tetragonal TiCu₂Al [P4/mmm] by DFT-LDA -> density of states within about 0.2 eV of the Fermi level 0.855 states/eV per atom, mean Fermi velocity 3.863 10⁵ m/s, largest spin moment on one atom 0.000 μB
triclinic C₁₈H₁₂N₆NiS₄ [P-1], at p = 3 GPa by r2SCAN+rVV10 -> computed band gap 1.12 eV
Pt5Ag [P4/mmm], +1.6% biaxial strain in the (100) plane by rSCAN -> density of states within about 0.2 eV of the Fermi level 1.355 states/eV per atom
trigonal Mo₆PtNi₂ [P-3m1] by PET-OMat-S (machine-learned potential) -> lowest optical phonon at the zone centre (negative if imaginary) -43.11 cm⁻¹
monoclinic Ba₄W₂SO₇ [C2/m] by DFT (PBEsol) -> density of states within about 0.4 eV of the Fermi level 0.355 states/eV per atom, shear modulus (Hill average) 48.18 GPa, Young's modulus (Hill average) 127.3 GPa, Poisson's ratio (Hill average) 0.321, longitudinal speed of sound in a polycrystal 4.886 km/s, transverse speed of sound in a polycrystal 2.509 km/s
tetragonal Mo₃Al₄ [I4/mmm] by PET-OMat-S (machine-learned potential) -> shear modulus (Hill average) 64.04 GPa, Young's modulus (Hill average) 168.7 GPa, elastic constant C11 194.9 GPa, elastic constant C12 157.8 GPa, elastic constant C13 113.8 GPa, elastic constant C33 224.2 GPa
hexagonal ordered GaTe₀.₅Se₀.₅ [P6₃mc] by PET-OMat-S+D3(BJ) (machine-learned potential) (remark: without LO-TO splitting) -> top optical phonon 286 cm⁻¹
hexagonal MgZrPd₂ [P6₃/mmc] by WC -> density of states within about 0.2 eV of the Fermi level 0.654 states/eV per atom, energy relative to the Fm-3m structure 44.13 meV/atom
monoclinic Y₂CuAgSe₄ [Pm] by MACE-MPA-0 (machine-learned potential) -> shear modulus (Hill average) 19.61 GPa, Young's modulus (Hill average) 52.77 GPa, Poisson's ratio (Hill average) 0.345, longitudinal speed of sound in a polycrystal 3.899 km/s, transverse speed of sound in a polycrystal 1.895 km/s, elastic Debye temperature 216.0 K
trigonal LiGeBiTe₃ [P3m1] by rev-vdW-DF2 (remark: without LO-TO splitting) -> top optical phonon 214 cm⁻¹
Ta2RuGe2 [P4/mbm] by DFT (PBEsol) -> volume 15.7 Å³ per atom
rhombohedral Mg₂YSbO₆ [R3] by WC -> computed smallest direct gap 3.596 eV